{"compound": "SiH4* → SiH3* + H* on Si-terminated PtSi(011) (b < a < c) with 6.3 Cl nm⁻² preadsorbed", "system": "1.58 nm² cell", "method": "rev-vdW-DF2", "remark": "not checked against measurements; the surface itself rearranges", "reaction energy for separately adsorbed reactants and products [eV]": -0.15}
{"compound": "surface reaction CH3CH2CH3_ads → CH3CH2CH2_ads + H_ads on single-crystal Rh(100)", "method": "r²SCAN+rVV10//rev-vdW-DF2", "remark": "not checked against measurements", "reaction energy for separately adsorbed reactants and products [eV]": -0.18}
{"compound": "reaction Al(Me-amd)Cl2* → AlCl2* + Me-amd* on Al/Cu-terminated θ-CuAl2(101)", "system": "Me-amd: N,N'-dimethylacetamidinate", "method": "RPBE//rev-vdW-DF2", "remark": "this method puts whole depositions too far uphill", "reaction energy for separately adsorbed reactants and products [eV]": 0.29}
{"compound": "Al(CH3CH(CH2)CH3)2(Cp)(a) → Al(CH3CH(CH2)CH3)(Cp)(a) + CH3CH(CH2)CH3(a) on aluminum-terminated Ni2Al3(10-11)", "method": "RPBE//rev-vdW-DF2", "remark": "this method puts whole depositions too far uphill; an adsorbate's ring lies on the surface, and has nearly left its metal", "reaction energy for separately adsorbed reactants and products [eV]": -0.44}
{"compound": "bare RuO2(110)", "system": "etch step ClF3(g) → ClF (near the surface, with no covalent bond to it) + 2 F (each on 1 Ru) (ClF3 breaking its Cl-F bond), 1.18 nm² cell", "method": "RPBE//r²SCAN+rVV10", "remark": "not checked against measurements; its electronic state is in doubt; r2SCAN+rVV10's magnetism here may be an artefact", "reaction energy from the separated reactants to the product [eV]": -3.56}
{"compound": "the reaction SiH4* → SiH3* + H* on Si-terminated Mo3Si(110) precovered with 3.7 N(CH3)2 per nm²", "system": "1.35 nm² cell", "method": "rev-vdW-DF2", "remark": "not checked against measurements; the layer rearranges into a higher form than its reference, and a lower one may exist; the search may have missed a lower arrangement of the layer", "reaction energy for separately adsorbed reactants and products [eV]": 0.30}
{"compound": "the reaction SiBrCH3* → CH3* + SiBr* on W(110)", "method": "r²SCAN+rVV10//rev-vdW-DF2", "remark": "not checked against measurements", "reaction energy for separately adsorbed reactants and products [eV]": -3.86}
{"compound": "bixbyite-structure Y2O3(111) fluorinated to 3.1 F per nm²", "system": "ligand transfer F* + Al(CH3)3 → CH3* + AlF(CH3)2, which hands CH3 to a top Y atom (originally bonded to 3 O and 3 F), 1.94 nm² cell", "method": "r²SCAN+rVV10", "remark": "not checked against measurements", "E_rxn, isolated reactants to isolated products [eV]": 0.88, "energy change from the separated reactants to the products as adsorbed, desorption not included [eV]": -2.03, "desorption energy of the volatile product [eV]": 2.91}
{"compound": "α-cristobalite SiO2(101) surface with a single-silanol density of 4.9 nm⁻²", "system": "reaction O-Zr(C5H5)(NMe2)2* + OH → O-Zr(C5H5)(NMe2)(OH)* + NMe2 (ligand's substitution by a radical; following O-H* + ZrCp(NMe2)3 → O-Zr(C5H5)(NMe2)2* + HNMe2; the grafted Zr is bonded to one O of the surface), 1.63 nm² cell", "method": "HSE06-D3(BJ)//r²SCAN+rVV10", "remark": "not checked against measurements", "energy of reaction between isolated reactants and isolated products [eV]": -1.60}
{"compound": "otherwise clean AlN(10-10) surface", "system": "reaction Ga(CH3)2* + H* → GaCH3* + CH4(g) (elimination from an adsorbed fragment; the group's CH3 leaves with the other site's H) at two bonded surface atoms (Al-H and N-Ga(CH3)2), 1.23 nm² cell", "method": "r²SCAN+rVV10", "remark": "not checked against measurements; the surface rearranged as it relaxed", "reaction energy with products at infinite separation [eV]": 0.90, "surface reaction energy excluding product desorption [eV]": 0.53, "desorption energy of the gas-phase product [eV]": 0.37}
{"compound": "the reaction SiCl2N(CH3)2* → SiClN(CH3)2* + Cl* on Sc/Si-terminated ScSi(010) (axes c < a < b)", "method": "rev-vdW-DF2", "remark": "not checked against measurements", "reaction energy for separately adsorbed reactants and products [eV]": -0.50}
{"compound": "reaction NiCl* + H* → Ni* + HCl* on Ni/Si-terminated NiSi(010) (axes b < a < c)", "method": "RPBE//rev-vdW-DF2", "remark": "this method puts whole depositions too far uphill", "reaction energy for separately adsorbed reactants and products [eV]": 1.26}
{"compound": "N2H4* → NH2NH* + H*, Ru(0001), 1.9 chd nm⁻² precoverage", "system": "1.59 nm² cell, chd: 1,3-cyclohexadiene", "method": "RPBE//rev-vdW-DF2", "remark": "not checked against measurements", "reaction energy for separately adsorbed reactants and products [eV]": -0.78}
{"compound": "reaction Zr(CH3CH(CH2)CH3)Cp2Cl* + H* → ZrCp2Cl* + CH3CH(CH3)CH3* on Al-terminated D023-ZrAl3(110)", "method": "rev-vdW-DF2", "remark": "this method puts whole depositions too far uphill", "reaction energy for separately adsorbed reactants and products [eV]": -0.96}
{"compound": "reaction HfCp2NCl* → HfCp2Cl* + N* on Hf/N-terminated HfN(100)", "method": "r²SCAN+rVV10//rev-vdW-DF2", "remark": "this method puts whole depositions too far uphill", "reaction energy for separately adsorbed reactants and products [eV]": 1.55}
{"compound": "diamond(100)-(2×1):H, one H on each dimer atom", "system": "etch step (*C)2(*CH)CH + O(g) → (*C)2(*CH)C• + OH(g) (O• taking H), 1.01 nm² cell", "method": "RPBE//r²SCAN+rVV10", "remark": "not checked against measurements; other bonds change too", "E_rxn, isolated reactants to isolated products [eV]": -0.18, "energy change from the separated reactants to the products as adsorbed, desorption not included [eV]": -1.05, "desorption energy of the volatile product [eV]": 0.88}
{"compound": "the reaction CH3NC* → CH2NC* + H* on Ni-terminated δ-Ni2Si(100) (axes b < a < c) precovered with 15.3 Si per nm²", "system": "1.05 nm² cell", "method": "optB88-vdW//rev-vdW-DF2", "remark": "not checked against measurements", "reaction energy for separately adsorbed reactants and products [eV]": 0.03}
{"compound": "the reaction Ru(chd)(CO)* → Ru(chd)* + CO* on Ru/Si-terminated CsCl-type RuSi(110) precovered with 14.4 Si per nm²", "system": "0.97 nm² cell, chd: 1,3-cyclohexadiene", "method": "r²SCAN+rVV10//rev-vdW-DF2", "remark": "this method puts whole depositions too far uphill; the surface itself rearranges; an adsorbed state may be short-lived", "reaction energy for separately adsorbed reactants and products [eV]": 0.25}
{"compound": "O2_ad → 2 O_ad on Ir(211) with a preadsorbed O layer of 9.1 atoms nm⁻²", "system": "1.09 nm² cell", "method": "RPBE//rev-vdW-DF2", "remark": "not checked against measurements; the layer rearranges into a higher form than its reference, and a lower one may exist; the layer has a lower arrangement that the search missed; the search may have missed a lower arrangement of the layer", "reaction energy for separately adsorbed reactants and products [eV]": -1.24}
{"compound": "amorphous Si2N2O with 1.7 NH2, 3.4 OH and 3.4 NH per nm²", "system": "etch step (*NH)(*O)SiF2 + HF(g) → (*NH)SiF3 + *OH (HF breaking the Si-O back bond; once the site has reacted with 1 HF), at the Si that starts bonded to F at 1.58, F at 1.60, O at 1.62 and N at 1.68 Å, whose 1.62 Å bond breaks, 1.18 nm² cell", "method": "RPBE//r²SCAN+rVV10", "remark": "not checked against measurements; its edge-sharing tetrahedra may be unusually reactive; one patch of a glass that a learned potential made; one site of one small amorphous model; the surface is metastable, as it has a lower form", "reaction energy from separated reactants to product [eV]": 0.04}
{"compound": "non-crystalline SnO2", "system": "reaction Sn-O + HCl → Sn-Cl + H-O of one molecule with one Sn-O bond, at one 1.92 Å bond picked for a low transition state, with the attacked Sn bonded to 6 O, and the leaving O to 2 Sn at an angle of 140° to the bond", "method": "PBE0-D3(BJ) on r²SCAN+rVV10 geometries", "remark": "the same calculation in r2SCAN+rVV10 missed its lab check on reaction energies; a learned potential made the glass; other bonds change too; the search is unsure in glasses with a metal; the molecule falls apart with no barrier; the attacked bond doesn't fully break", "ΔE_r with respect to the isolated gas molecule and the empty glass host (exothermic if < 0) [eV]": -0.40}
{"compound": "reaction Ni(Me-amd)2* + O* → Ni(CH3NC(CH3)NCH2)(Me-amd)* + OH* on Ni(111)", "system": "Me-amd: N,N'-dimethylacetamidinate", "method": "rev-vdW-DF2", "remark": "this method puts whole depositions too far uphill", "reaction energy for separately adsorbed reactants and products [eV]": 0.00}
{"compound": "surface dissociation step HN(CH3)2* + * → N(CH3)2* + H* on Al/Ru-terminated RuAl(110)", "method": "rev-vdW-DF2", "remark": "not checked against measurements", "reaction energy for separately adsorbed reactants and products [eV]": -0.02}
{"compound": "otherwise clean InN(10-10) surface", "system": "reaction In(CH3)2* + H* → InCH3* + CH4(g) (elimination from an adsorbed fragment; the group's CH3 leaves with the other site's H) at two bonded surface atoms (In-H and N-In(CH3)2), 1.61 nm² cell", "method": "RPBE//r²SCAN+rVV10", "remark": "not checked against measurements; the initial surface has a lower form; the surface rearranged as it relaxed", "reaction energy with products at infinite separation [eV]": -0.61, "surface reaction energy excluding product desorption [eV]": -0.49}